DFT results

Crystal  System  Method  Remark  Electric quadrupole coupling constant C_Q of the ²H nucleus [MHz]  Electric field gradient asymmetry parameter
low-density a-InGaZnO4 model with ρ = 5.53 g·cm⁻³  H atom (neighbours In at 1.82 Å (which has 4 O), In at 1.95 Å (5 O); nearest O at 2.85 and 2.93 Å) at an O vacancy holding one H (charge +1; as H on metal; the missing O was bonded to 2 In and 1 Ga; nearest metals In at 2.1 Å, In at 2.2 Å, Ga at 2.9 Å, Zn at 3.8 Å and Zn at 4.1 Å)  LAK on r2SCAN geometries  such values missed their lab check, which had only other elements; a learned potential made the glass  0.070  0.17
amorphous InZnO_x (In/Zn = 1/3)  H atom (neighbours Zn at 1.75 Å (which has 3 O), In at 1.93 Å (5 O); nearest O at 2.72 and 2.92 Å) at an O vacancy holding one H (charge +1; as H on metal; the missing O was bonded to 2 In and 2 Zn; nearest metals In at 2.1 Å, Zn at 2.2 Å, In at 2.5 Å, Zn at 2.7 Å and Zn at 2.7 Å)  r2SCAN  such values missed their lab check, which had only other elements; a learned potential made the glass  0.040  0.59